First-principles data

Crystal & System & Functional & Quadrupole coupling eQVzz/h of ⁶⁹Ga [MHz] & Net spin on the atom (in its Voronoi cell) [electrons] \\
\hline
gallium nitride & Ga interstitial, charge +2, spin 1/2, about C3v symmetry, nucleus: Ga with 3 N at 1.94 to 1.95 Å and 6 Ga at 2.43 to 2.51 Å, part of the defect and with the most spin & DD-PBE0 on HSE06 geometries & -3.36 & 0.331 \\